First-principles data

Crystal & Space group & Case & Theory & Remark & Result \\
\hline
SrPtAs & - & slab model of the (11$\bar{2}$0) surface, film thickness ~11 Å, plane indexed on the ordered lattice, Na replacing the outermost Sr atoms & r2SCAN & - & density of states within about 0.2 eV of the Fermi energy 0.474 states/eV per atom \\
(11$\bar{2}$0)-oriented BaSbAs surface & P3m1 & 9.6 Å thick film & r2SCAN+SOC & - & density of states within about 0.2 eV of the Fermi energy 0.451 states/eV per atom \\
(110)-oriented Sc$_4$TiIr$_5$ surface & P4/mmm & 4.4 Å thick film & r2SCAN+SOC & doubtful & density of states within about 0.2 eV of the Fermi energy 0.571 states/eV per atom \\
(100)-oriented MnCo surface & Pmma & 11.6 Å thick film & r2SCAN & - & density of states within about 0.2 eV of the Fermi energy 1.160 states/eV per atom \\
Ti2CoNi2Si4 & P3m1 & (11-20) surface, 5.8 Å film & PBEsol & - & density of states within about 0.2 eV of the Fermi energy 0.644 states/eV per atom \\
(001)-oriented IrCu surface & P4/nmm & 14.0 Å thick film & r2SCAN & - & density of states within about 0.2 eV of the Fermi energy 1.065 states/eV per atom \\
ZrZn3 & P63/mmc & - & WC & - & density of states within about 0.2 eV of the Fermi energy 0.402 states/eV per atom \\
MgPdAuZn & F$\bar{4}$3m & - & rMS-RPBEl & - & density of states within about 0.2 eV of the Fermi energy 0.310 states/eV per atom; mean Fermi speed 11.23 10⁵ m/s \\
(101)-oriented RhCu surface & I4$_1$/amd & 9.9 Å thick film & LDA & - & density of states within about 0.2 eV of the Fermi energy 1.445 states/eV per atom \\
(101)-oriented V$_8$Mo surface & I4/mmm & 11.3 Å thick film & MVS & - & density of states within about 0.2 eV of the Fermi energy 1.227 states/eV per atom \\
(100)-oriented MnFeSi$_2$ surface & P2$_1$ & 13.3 Å thick film & vdW-DF2 & - & density of states within about 0.2 eV of the Fermi energy 0.704 states/eV per atom; spin polarization near E$_F$ -44.18 %; maximum site-projected spin moment 2.814 Bohr magnetons \\
(001)-oriented Cs$_4$CaF$_5$ surface & I4/m & 4.5 Å thick film & GAM & doubtful & density of states within about 0.2 eV of the Fermi energy 0.252 states/eV per atom \\
(101)-oriented Nb$_3$B$_2$ surface & P4/mbm & 5.8 Å thick film & HISS & - & density of states within about 0.2 eV of the Fermi energy 0.400 states/eV per atom \\
MgZn$_2$Al$_2$ & I4/mmm & - & r2SCAN & - & density of states within about 0.2 eV of the Fermi energy 0.239 states/eV per atom \\
LaIr$_4$Ge$_6$ & - & slab model of the (001) surface, ~9 Å thick, indexed on the ordered crystal's axes & rev-vdW-DF2 & - & density of states within about 0.2 eV of the Fermi energy 0.421 states/eV per atom \\
(101)-oriented Ca$_5$Pd$_4$Ag surface & P4/mmm & 10.3 Å thick film & HSE06 & - & density of states within about 0.2 eV of the Fermi energy 0.406 states/eV per atom \\